Simulation summary

At the r²SCAN+U level, tetragonal CuGaAlO₄ (P4₁22, No. 91) shows an enthalpy of formation of -2.21 eV/atom.
At the r²SCAN+rVV10 level, w-BN (P63mc) shows a D_calc of 3.50 g/cm³, a decomposition energy (negative if stable) of 42 meV atom⁻¹ and an energy of cohesion of 6.92 eV/atom. In experiments on BN (P63mc), the density is 3.48 g/cm³ (wurtzite, 300 K). In experiments on BN (cubic, F-43m), the cohesive energy is 309 kcal/mol (four-coordinate structure).
According to HSE06, BAs3O6 (P21) has an enthalpy of formation of -1.51 eV/atom.
At the r2SCAN level, the (20-23) surface of hexagonal Mn₂GeC (P6₃/mmc, No. 194) shows a surface energy of 1.45 J m-2.
According to r²SCAN+rVV10, SbAsO5 (C2) has an enthalpy of formation of -1.31 eV/atom.
At the r2SCAN level, trigonal TaMo₅HTe₆I₂ (P3₁, No. 144) shows a modulus of rigidity (G) of 21 GPa and a tensile modulus of 54 GPa.
At the r²SCAN+rVV10 level, hexagonal Hf₃CoCu₃Si₂ (P-62m, No. 189) shows an enthalpy of formation of -0.47 eV/atom.
According to RPBE, the (010) surface of Er3Ru2GaGe2 (Cmcm) has a H adsorption energy (RPBE) of -0.46 eV, an E_ads of NH₂ (RPBE) of -0.98 eV and a RPBE adsorption energy of H relative to that of NH₂ of 0.52 eV.
According to r2SCAN, La6IrGa2 (P-62m) has a net spin moment of 0.00 μ_B/atom.
According to HSE06, RbGaH3 (P-62m) has a calculated min. direct gap of 4.27 eV.
At the r2SCAN level, tetragonal TiNi₅Te₂ (I4/mmm, No. 139) shows a volume of 16.7 Å³ per atom.
According to r2SCAN, rhombohedral Hf₉Zr₁₂N₂₂ (R-3m, No. 166) has a D_calc of 9.50 g/cm³, a decomposition energy (negative if stable) of 44 meV atom⁻¹, an energy of cohesion of 7.27 eV/atom and an electronic DOS g(EF) of 0.14 per eV per atom.
At the r2SCAN level, hexagonal Na₂P (P-6m2, No. 187) (remark: the magnetic order is undecided) shows a maximum local magnetic moment of 0.18 μB, a saturation magnetization of 0.05 T, an abs((N_↑ − N_↓)/(N_↑ + N_↓)) at EF of 61 % and a lowest energy among non-FM spin configurations, referenced to FM of 1 meV per magnetic atom.
At the r²SCAN, with faces that a learned potential relaxed and DFT didn't level, trigonal GaTi₃₆O₁₈ (P3m1, No. 156) shows a nanoparticle formation energy ΔEf at a size of 5 nm, using slab models relaxed only with a machine-learned interatomic potential of -1.766 eV/atom.
At the r2SCAN level, a dilute Sn solute in Hf15SnGe16 (Cm) (remark: with the Sn on Ge) shows a dopant solution energy of 1.19 eV, an enthalpy of solution of the dopant at saturation of 1.19 eV, a change in supercell volume induced by a single dopant atom of 8.5 Å^3 and a binding energy E_bind between a dopant atom and a vacancy of 0.55 eV.
According to r2SCAN, hexagonal PtAg (P-6m2, No. 187) has a D_calc of 15.66 g/cm³, a decomposition energy (negative if stable) of 11 meV atom⁻¹, an energy of cohesion of 4.35 eV/atom and an electronic DOS g(EF) of 0.39 per eV per atom.
At the r2SCAN level, monoclinic ZnScGaTiO₆ (P2₁/m, No. 11) shows a volume of 11.5 Å³ per atom.
According to r²SCAN+rVV10, the (1-11) surface of Nd6CuW2O13Cl5 (P-1) has a surface energy of 0.98 J m-2.
At the PBEsol level, trigonal Hf₃HgB₄Bi (P3m1, No. 156) shows a modulus of rigidity (G) of 42 GPa and a tensile modulus of 111 GPa.
According to r2SCAN, orthorhombic Y₂IrGe₆ (Cmce, No. 64) has a D_calc of 7.52 g/cm³, a decomposition energy (negative if stable) of -14 meV atom⁻¹, an energy of cohesion of 4.93 eV/atom and an electronic DOS g(EF) of 0.21 per eV per atom.
According to HSE06, CuSc5O8 (C2) has an enthalpy of formation of -3.31 eV/atom.
According to r2SCAN, ZnAl2P2S (Pmn21) has a net spin moment of 0.00 μ_B/atom.
At the r²SCAN+rVV10, with faces that a learned potential relaxed and DFT didn't level, hexagonal InNb₃O₆ (P-62m, No. 189) shows a nanoparticle formation energy ΔEf at a size of 5 nm, using slab models relaxed only with a machine-learned interatomic potential of -2.275 eV/atom.
According to r2SCAN, orthorhombic LaSn (Pnma, No. 62) has a volume of 32.2 Å³ per atom.
According to r2SCAN, tetragonal CsTa₈Si₂Te₈ (P422, No. 89) has an enthalpy of formation of -0.68 eV/atom.
At the r²SCAN+U level, BaSrNi4V4O16 (I-4c2) shows a net spin moment of 0.00 μ_B/atom.
At the HSE06 level, hexagonal Cs₃Rb₂AgP₂ (P6₃/mmc, No. 194) shows a calculated E_gap of 0.78 eV.
At the G0W0 from r²SCAN level, rhombohedral WBSeS₂ (R3m, No. 160) (start: r²SCAN) shows a minimum direct G0W0 band gap (r2SCAN starting point) of 2.24 eV and an Eg,dir − Eg (G0W0 on r2SCAN) of 0.84 eV.
At the r²SCAN+rVV10 level, La2YMgO5Cl (Pcca) shows a volume of 15.3 Å³ per atom.
At the r²SCAN+rVV10 level, tetragonal NaSrGeSe (P-42m, No. 111) shows an enthalpy of formation of -1.18 eV/atom.
According to r2SCAN, the (10-14) surface of rhombohedral Ba₄Ce₂BiNbO₁₂ (R-3, No. 148) has a surface energy of 0.69 J m-2.
At the r2SCAN level, LaNi2P2 (I4/mmm) shows an enthalpy of formation of -1.05 eV/atom.